Calculated properties

CdCl2, sheet by PET-MAD-S 1.6 (machine-learned potential) => average two-dimensional elastic modulus E2D 27.40 N/m
CS2 (P42/mnm, tetragonal) by rVV10 => average electron effective mass 1.02 m_e
W (Fd-3m, cubic), (001)-plane biaxial strain: +2.25%, cell clamped out of plane by DFT-LDA => density of states N(E) averaged over approximately EF ± 0.2 eV 1.399 states/eV per atom, ΔE vs. the undeformed cell 29.90 meV per atom, avg. in-plane stress (+ = tension) 12.68 GPa
strontium silver fluoride (SrAg6F8) (R-3, rhombohedral) by HSE06 hybrid DFT => calculated E_gap 2.44 eV
SrLi2Pd (Cmcm) by HSE06 hybrid DFT => bulk modulus B 26 GPa
barium manganese oxide (Ba2MnO3) (P-3m1, trigonal), under 4 GPa by HSE03 => calculated E_gap 2.25 eV
CaAuGa6 intermetallic (P4/mmm, tetragonal), ε_biax = -1.5% in the (001) plane by MACE-MPA-0 (machine-learned potential) => ΔE vs. the undeformed cell 1.341 meV per atom, avg. in-plane stress (+ = tension) -0.679 GPa
CTe2 (Pnma, orthorhombic) by PET-OMat-S+D3(BJ) (machine-learned potential) => average volume per atom 31.9 Å³ per atom
HfPt7 intermetallic (Fm-3m, cubic) by GGA-PBEsol => density of states N(E) averaged over approximately EF ± 0.2 eV 1.014 states/eV per atom
Co5Ni3Pd2 intermetallic (Amm2, orthorhombic) by SevenNet-0 (machine-learned potential) => bulk modulus B 199 GPa
Ir2CoNiAl4 intermetallic (P4mm, tetragonal) by PET-OMat-S (machine-learned potential) => elastic modulus C44 122.1 GPa, ν (Hill average) 0.276, longitudinal wave speed cL in a polycrystal 5.775 km/s, vt (polycrystal) 3.211 km/s, Debye temperature from elastic wave velocities 455.1 K
CoPt2Ni8 intermetallic (C2/m, monoclinic) by r2SCAN meta-GGA => average volume per atom 11.5 Å³ per atom
barium gallium oxide (BaGa2O4) (Pnma, orthorhombic) by evGW0@r2SCAN => calculated E_gap 4.13 eV
Fe7Pt2Co5 intermetallic (P4/mmm, tetragonal), under 12 GPa by GGA-PBEsol => (V − V0)/V0 -4.788 %
Ir2RhCo4Ni (P4/mmm) by rVV10 (remark: doubtful: the result may have an error that comes from the set-up or the analysis) => spin-orbit-induced magnetic anisotropy energy (positive for an easy axis) -0.208 meV per atom, uniaxial magnetocrystalline anisotropy constant Ku (positive for easy axis) -2.654 MJ/m³
MgCdZn4Se6 (P3m1), -2.25% uniaxial strain along [1-100] by HSE06 hybrid DFT => average strain perpendicular to the loading direction 0.709 %
Sc3Pt2Ga intermetallic (Immm, orthorhombic) by SCAN+rVV10 => density of states N(E) averaged over approximately EF ± 0.2 eV 0.515 states/eV per atom
KCdCO3H (P-6m2, hexagonal), in the unit cell of KCdCO3F by GGA-PBEsol => calculated minimum direct band gap 1.479 eV
TiWAl10 intermetallic (P312, trigonal), ε_biax = +1% in the (0001) plane by rVV10 (remark: doubtful) => total magnetic moment per atom 0.00 μB/atom
Hf3SSe3Te2 (Cm, monoclinic), uniaxially strained by -2.25% along [010] by rev-vdW-DF2 => density of states N(E) averaged over approximately EF ± 0.2 eV 0.165 states/eV per atom, ΔE vs. the undeformed cell 3.619 meV per atom, uniaxial tensile stress (negative in compression) -1.879 GPa
strontium copper zinc arsenide (Sr3Cu2Zn2As4) (P-3m1, trigonal) by SevenNet-l3i5 (machine-learned potential) => G_VRH 28.05 GPa, Hill Young's modulus EH 71.36 GPa, elastic modulus C11 108.7 GPa, elastic modulus C12 37.58 GPa, elastic modulus C13 29.94 GPa, elastic modulus C33 69.95 GPa
FeNi9Cu2 (P4/mmm), +1.2% uniaxial strain along [001] by GGA-PBEsol => density of states N(E) averaged over approximately EF ± 0.4 eV 1.184 states/eV per atom, spin polarization ratio near the Fermi energy -49.73 %, maximum local spin moment 2.721 Bohr magnetons, ΔE vs. the undeformed cell 0.707 meV per atom, uniaxial tensile stress (negative in compression) 1.794 GPa
manganese carbide (Mn2C) (Pnnm, orthorhombic) by PBEsol+DMFT => largest long-lived d-shell local moment in the paramagnetic state 1.949 Bohr magnetons, largest instantaneous d-shell magnetic moment 2.661 Bohr magnetons
InAl3As3P (Amm2, orthorhombic) by r2SCAN meta-GGA => average volume per atom 23.5 Å³ per atom